crystal; system; functional; remark; E_ads of the molecule (negative = bound) [eV]
amorphous WO3 with 4.1 OH per nm² (a model of tungsten's native oxide), carrying the product of O-H* + Mo(NMe2)4 → O-Mo(NMe2)3* + HNMe2; H2 adsorbed, 1.46 nm² cell; rev-vdW-DF2//r2SCAN+rVV10; "not checked against measurements; one patch of a glass that a learned potential made; the precursor's own reaction is doubtful"; -0.07
aminated (001) surface of monoclinic HfO2 with bridging NH2 and OH densities of 3.8 and 3.8 nm⁻², respectively; HfCl4 adsorbed, 1.06 nm² of surface per supercell; HSE06-D3(BJ)//r2SCAN+rVV10; "not checked against measurements; the slab has a lower form"; -2.65
Si(100)-(2×1):NH2,H (one pair per dimer, NH2 confined to one side of the dimer row); "MoO2Cl2 adsorbed on a full inhibitor layer of butanethiol (bound by BuSH + NH2* → C4H9S* + NH3; 3.4 per nm²), less one molecule per cell,, 1.18 nm² of surface per supercell"; rev-vdW-DF2//r2SCAN+rVV10; not checked against measurements; -1.05
TiN(111), with a full layer of O in the places of the next N, and H on one O in three, carrying the product of O-H* + RuCpEt(CO)2 → O-RuEt(CO)2* + CpH; H2 adsorbed, 0.93 nm² of surface per supercell; rev-vdW-DF2//r2SCAN+rVV10; "not checked against measurements; the precursor's own reaction is doubtful"; -0.11